Computed values

According to LDA, MgCu2-type BaPt2 has a density of states within about 0.4 eV of the Fermi level of 0.484 states/eV per atom.
At the r²SCAN level, a neutral Mg-on-Al antisite (MgAl) (4-fold site) in BaMgAl2Si in Imm2 (25-atom supercell, referenced to the pure elements) shows a formation energy of -0.11 eV.
According to r²SCAN, a neutral O vacancy (4-fold site) in BaCo2P2O8 in R-3 (52-atom cell, from the pure elements) (remark: doubtful) has a formation energy of 3.87 eV.
At the HSE level, CrNi5Zn4 in P4/mmm shows a density of states within about 0.2 eV of the Fermi level of 0.372 states/eV per atom.
At the SevenNet-l3i5 (machine-learned potential) level, K replacing Sr (KSr) in Sr2CoPdN in P4/mmm (site fraction 1/12) shows a substitution energy of 1.33 eV.
According to HSE, Ir2Rh7 in P-31m has a computed band gap of 0.00 eV.
At the r²SCAN level, Sr4Ru2CoNiSi4 in I-42m shows a volume of 24.1 Å³ per atom.
According to r²SCAN, a neutral As interstitial in InGa3P2As2 in R3m (48-atom cell) has a largest shift of a host atom of 1.372 Å.